non-crystalline SnO2-Ga2O3-In2O3-ZnO (molar ratio 38.4:18.5:18.5:24.7) was studied in r2SCAN+rVV10 (remark: a learned potential made the glass), where its κ_min (Cahill-Pohl, 300 K) equals 0.94 W/mK, its high-temperature minimum thermal conductivity (Cahill model) equals 1.1 W/mK, its speed of sound (longitudinal) equals 5.07 km/s and its transverse elastic wave velocity equals 2.56 km/s.

Within r2SCAN+rVV10, non-crystalline Te44As30Ge26 (remark: a learned potential made the glass; its conductivities tend to be high) is found to have a κ_min (Cahill-Pohl, 300 K) of 0.29 W/mK, a high-temperature minimum thermal conductivity (Cahill model) of 0.29 W/mK, a speed of sound (longitudinal) of 2.44 km/s and a transverse elastic wave velocity of 1.36 km/s.

non-crystalline HfO2-Al2O3 (molar ratio 87.6:12.4) was studied in r2SCAN+rVV10 (remark: a learned potential made the glass), where its κ_min (Cahill-Pohl, 300 K) equals 1.0 W/mK, its high-temperature minimum thermal conductivity (Cahill model) equals 1.1 W/mK, its speed of sound (longitudinal) equals 5.12 km/s and its transverse elastic wave velocity equals 2.70 km/s.

non-crystalline Te35Ge34Se31 was studied in r2SCAN+rVV10 (remark: a learned potential made the glass; its conductivities tend to be high), where its κ_min (Cahill-Pohl, 300 K) equals 0.27 W/mK, its high-temperature minimum thermal conductivity (Cahill model) equals 0.27 W/mK, its speed of sound (longitudinal) equals 2.30 km/s and its transverse elastic wave velocity equals 1.27 km/s.

non-crystalline La2O3-Al2O3-HfO2-SiO2 (molar ratio 31.3:21.4:26:21.4) was studied in r2SCAN+rVV10 (remark: a learned potential made the glass), where its κ_min (Cahill-Pohl, 300 K) equals 0.89 W/mK, its high-temperature minimum thermal conductivity (Cahill model) equals 0.99 W/mK, its speed of sound (longitudinal) equals 5.03 km/s and its transverse elastic wave velocity equals 2.62 km/s.

Within r2SCAN+rVV10, non-crystalline TiO2-HfO2-Ta2O5 (molar ratio 62.3:28.4:9.3) (remark: a learned potential made the glass) is found to have a κ_min (Cahill-Pohl, 300 K) of 1.0 W/mK, a high-temperature minimum thermal conductivity (Cahill model) of 1.1 W/mK, a speed of sound (longitudinal) of 5.13 km/s and a transverse elastic wave velocity of 2.70 km/s.

non-crystalline Al2O3-TiO2 (molar ratio 60:40) was studied in r2SCAN+rVV10 (remark: a learned potential made the glass), where its κ_min (Cahill-Pohl, 300 K) equals 1.4 W/mK, its high-temperature minimum thermal conductivity (Cahill model) equals 1.8 W/mK, its speed of sound (longitudinal) equals 7.67 km/s and its transverse elastic wave velocity equals 4.14 km/s.

non-crystalline Ge45Se39Te16 was studied in r2SCAN+rVV10 (remark: a learned potential made the glass; its conductivities tend to be high), where its κ_min (Cahill-Pohl, 300 K) equals 0.32 W/mK, its high-temperature minimum thermal conductivity (Cahill model) equals 0.32 W/mK, its speed of sound (longitudinal) equals 2.56 km/s and its transverse elastic wave velocity equals 1.42 km/s.

non-crystalline Te74Ge19S7 was studied in r2SCAN+rVV10 (remark: a learned potential made the glass; its conductivities tend to be high), where its κ_min (Cahill-Pohl, 300 K) equals 0.23 W/mK, its high-temperature minimum thermal conductivity (Cahill model) equals 0.23 W/mK, its speed of sound (longitudinal) equals 2.14 km/s and its transverse elastic wave velocity equals 1.14 km/s.

non-crystalline La2O3-TiO2 (molar ratio 41.8:58.2) was studied in r2SCAN+rVV10 (remark: a learned potential made the glass), where its κ_min (Cahill-Pohl, 300 K) equals 0.84 W/mK, its high-temperature minimum thermal conductivity (Cahill model) equals 0.92 W/mK, its speed of sound (longitudinal) equals 4.84 km/s and its transverse elastic wave velocity equals 2.49 km/s.

non-crystalline SiO2-Y2O3 (molar ratio 75:25) was studied in r2SCAN+rVV10 (remark: a learned potential made the glass), where its κ_min (Cahill-Pohl, 300 K) equals 0.99 W/mK, its high-temperature minimum thermal conductivity (Cahill model) equals 1.1 W/mK, its speed of sound (longitudinal) equals 5.54 km/s and its transverse elastic wave velocity equals 2.95 km/s.

Within r2SCAN+rVV10, amorphous Al75P25 oxide (remark: a learned potential made the glass) is found to have a κ_min (Cahill-Pohl, 300 K) of 1.3 W/mK, a high-temperature minimum thermal conductivity (Cahill model) of 1.6 W/mK, a speed of sound (longitudinal) of 6.84 km/s and a transverse elastic wave velocity of 3.86 km/s.

non-crystalline Si0.38C0.21N0.12H0.29 (density 2.510 g/cm³) was studied in r2SCAN+rVV10 (remark: a learned potential made the glass), where its κ_min (Cahill-Pohl, 300 K) equals 1.6 W/mK, its high-temperature minimum thermal conductivity (Cahill model) equals 2.4 W/mK, its speed of sound (longitudinal) equals 9.19 km/s and its transverse elastic wave velocity equals 5.56 km/s.

Within r2SCAN+rVV10, amorphous Sb48Se52 (remark: a learned potential made the glass; its conductivities tend to be high) is found to have a κ_min (Cahill-Pohl, 300 K) of 0.27 W/mK, a high-temperature minimum thermal conductivity (Cahill model) of 0.27 W/mK, a speed of sound (longitudinal) of 2.28 km/s and a transverse elastic wave velocity of 1.24 km/s.

amorphous Ge27Ag20Ga19Se34 was studied in r2SCAN+rVV10 (remark: a learned potential made the glass; its conductivities tend to be high), where its κ_min (Cahill-Pohl, 300 K) equals 0.46 W/mK, its high-temperature minimum thermal conductivity (Cahill model) equals 0.47 W/mK, its speed of sound (longitudinal) equals 3.34 km/s and its transverse elastic wave velocity equals 1.75 km/s.

Within r2SCAN+rVV10, amorphous Hf58Ti21Si11Y10 oxide (remark: a learned potential made the glass) is found to have a κ_min (Cahill-Pohl, 300 K) of 0.95 W/mK, a high-temperature minimum thermal conductivity (Cahill model) of 1.1 W/mK, a speed of sound (longitudinal) of 5.03 km/s and a transverse elastic wave velocity of 2.58 km/s.

Within r2SCAN+rVV10, non-crystalline S50As32Ge18 (remark: a learned potential made the glass; its conductivities tend to be high) is found to have a κ_min (Cahill-Pohl, 300 K) of 0.36 W/mK, a high-temperature minimum thermal conductivity (Cahill model) of 0.36 W/mK, a speed of sound (longitudinal) of 2.73 km/s and a transverse elastic wave velocity of 1.54 km/s.

Within r2SCAN+rVV10, non-crystalline SiO0.24N1.17 (remark: a learned potential made the glass) is found to have a κ_min (Cahill-Pohl, 300 K) of 1.5 W/mK, a high-temperature minimum thermal conductivity (Cahill model) of 2.3 W/mK, a speed of sound (longitudinal) of 9.64 km/s and a transverse elastic wave velocity of 5.58 km/s.

Within r2SCAN+rVV10, non-crystalline La2O3-Lu2O3-Al2O3-HfO2 (molar ratio 27.1:25.4:16.9:30.5) (remark: a learned potential made the glass) is found to have a κ_min (Cahill-Pohl, 300 K) of 0.84 W/mK, a high-temperature minimum thermal conductivity (Cahill model) of 0.93 W/mK, a speed of sound (longitudinal) of 4.76 km/s and a transverse elastic wave velocity of 2.45 km/s.

Within r2SCAN+rVV10, non-crystalline ZnO-Ga2O3-GeO2 (molar ratio 49.1:17:33.9) (remark: a learned potential made the glass) is found to have a κ_min (Cahill-Pohl, 300 K) of 0.94 W/mK, a high-temperature minimum thermal conductivity (Cahill model) of 1.0 W/mK, a speed of sound (longitudinal) of 4.85 km/s and a transverse elastic wave velocity of 2.55 km/s.

non-crystalline Al2O3-P2O5 (molar ratio 78:22) was studied in r2SCAN+rVV10 (remark: a learned potential made the glass), where its κ_min (Cahill-Pohl, 300 K) equals 1.3 W/mK, its high-temperature minimum thermal conductivity (Cahill model) equals 1.6 W/mK, its speed of sound (longitudinal) equals 7.00 km/s and its transverse elastic wave velocity equals 3.93 km/s.

Within r2SCAN+rVV10, amorphous Al64Si29Mg7 oxide (remark: a learned potential made the glass) is found to have a κ_min (Cahill-Pohl, 300 K) of 1.3 W/mK, a high-temperature minimum thermal conductivity (Cahill model) of 1.6 W/mK, a speed of sound (longitudinal) of 7.09 km/s and a transverse elastic wave velocity of 3.95 km/s.

Within r2SCAN+rVV10, non-crystalline Si0.52B0.07N0.23H0.18 (density 2.011 g/cm³) (remark: a learned potential made the glass) is found to have a κ_min (Cahill-Pohl, 300 K) of 1.1 W/mK, a high-temperature minimum thermal conductivity (Cahill model) of 1.4 W/mK, a speed of sound (longitudinal) of 7.16 km/s and a transverse elastic wave velocity of 4.25 km/s.

Within r2SCAN+rVV10, non-crystalline SiO2-Al2O3 (molar ratio 90.1:9.9) (remark: a learned potential made the glass) is found to have a κ_min (Cahill-Pohl, 300 K) of 1.1 W/mK, a high-temperature minimum thermal conductivity (Cahill model) of 1.2 W/mK, a speed of sound (longitudinal) of 6.02 km/s and a transverse elastic wave velocity of 3.57 km/s.

amorphous Si36Ge28Se36 was studied in r2SCAN+rVV10 (remark: a learned potential made the glass; its conductivities tend to be high), where its κ_min (Cahill-Pohl, 300 K) equals 0.52 W/mK, its high-temperature minimum thermal conductivity (Cahill model) equals 0.55 W/mK, its speed of sound (longitudinal) equals 3.90 km/s and its transverse elastic wave velocity equals 2.25 km/s.

non-crystalline Al2O3-TiO2 (molar ratio 44.9:55.1) was studied in r2SCAN+rVV10 (remark: a learned potential made the glass), where its κ_min (Cahill-Pohl, 300 K) equals 1.4 W/mK, its high-temperature minimum thermal conductivity (Cahill model) equals 1.8 W/mK, its speed of sound (longitudinal) equals 7.69 km/s and its transverse elastic wave velocity equals 4.05 km/s.

Within r2SCAN+rVV10, non-crystalline ZnO-SnO2-HfO2 (molar ratio 80:12:8) (remark: a learned potential made the glass) is found to have a κ_min (Cahill-Pohl, 300 K) of 0.94 W/mK, a high-temperature minimum thermal conductivity (Cahill model) of 1.1 W/mK, a speed of sound (longitudinal) of 5.10 km/s and a transverse elastic wave velocity of 2.46 km/s.

non-crystalline La2O3-Al2O3-HfO2 (molar ratio 38.8:33.6:27.6) was studied in r2SCAN+rVV10 (remark: a learned potential made the glass), where its κ_min (Cahill-Pohl, 300 K) equals 0.88 W/mK, its high-temperature minimum thermal conductivity (Cahill model) equals 0.97 W/mK, its speed of sound (longitudinal) equals 4.98 km/s and its transverse elastic wave velocity equals 2.60 km/s.

Within r2SCAN+rVV10, amorphous Hf60Zr40 oxide (remark: a learned potential made the glass) is found to have a κ_min (Cahill-Pohl, 300 K) of 0.98 W/mK, a high-temperature minimum thermal conductivity (Cahill model) of 1.1 W/mK, a speed of sound (longitudinal) of 5.13 km/s and a transverse elastic wave velocity of 2.72 km/s.

non-crystalline Se82Sb18 was studied in r2SCAN+rVV10 (remark: a learned potential made the glass; its conductivities tend to be high), where its κ_min (Cahill-Pohl, 300 K) equals 0.24 W/mK, its high-temperature minimum thermal conductivity (Cahill model) equals 0.24 W/mK, its speed of sound (longitudinal) equals 2.09 km/s and its transverse elastic wave velocity equals 1.12 km/s.

Within r2SCAN+rVV10, non-crystalline Sb36Ge34Te30 (remark: a learned potential made the glass; its conductivities tend to be high) is found to have a κ_min (Cahill-Pohl, 300 K) of 0.33 W/mK, a high-temperature minimum thermal conductivity (Cahill model) of 0.33 W/mK, a speed of sound (longitudinal) of 2.75 km/s and a transverse elastic wave velocity of 1.54 km/s.

non-crystalline TiO2-ZnO-BaO-Ta2O5 (molar ratio 47.1:32.5:15.7:4.7) was studied in r2SCAN+rVV10 (remark: a learned potential made the glass), where its κ_min (Cahill-Pohl, 300 K) equals 0.92 W/mK, its high-temperature minimum thermal conductivity (Cahill model) equals 1.0 W/mK, its speed of sound (longitudinal) equals 5.04 km/s and its transverse elastic wave velocity equals 2.57 km/s.